Si, copper–zinc complex (Cuᵢ–Zn_Si), charge +1, spin 1, about C3v symmetry, nucleus: Si with 1 Zn at 2.27 Å and 3 Si at 2.33 Å, 4.11 Å from the atom with the most spin by PBEsol on HSE06 geometries (remark: the ground state is unsure; probably depends on the cell's size; the isotropic part lacks core polarization) => Si-29 contact hyperfine constant 2.58 MHz, anisotropic ²⁹Si hyperfine constant b (A∥ = a + 2b) 0.82 MHz